1. pyrite-type TiO2 (space group Pa-3): PBE (remark: doubtful: it includes the strain energy of another functional's geometry) formation enthalpy -2.78 eV/atom [expt.: TiO2 (phase not stated): formation enthalpy = -944.7 kJ/mol (298 K)]